First-principles data

- AlZrSc5Sn in Amm2, #38, lattice fixed to that of MgZrSc5Sn: N12 calculated energy band gap 0.00 eV
- Rh4BiP3S4 in P1, P1 order with 42% unlike pairs: B3PW91 calculated energy band gap 2.03 eV
- Nb3Au2 in I4/mmm: HISS+SOC calculated energy band gap 0.00 eV
- Pt5ZnP in P4/mmm, #123, at a pressure of 2.5 GPa: DFT-PBEsol calculated energy band gap 0.00 eV
- RbKBa2P2 in P-4m2: DD-RSH-CAM calculated energy band gap 1.94 eV
- Mg3Y2Lu2Co2 in P2/m, #10: DFT (r2SCAN) calculated energy band gap 0.00 eV
- GaB3N2P2, 2D slab, uniaxial ΔL/L_0 = -2% along the in-plane direction orthogonal to a shortest lattice vector: GW (G0W0@r2SCAN) (remark: doubtful: the cell may not be fully relaxed) calculated energy band gap 3.29 eV
- Pt7Cu in Fm-3m, #225: hybrid DFT (HSE06) calculated energy band gap 0.00 eV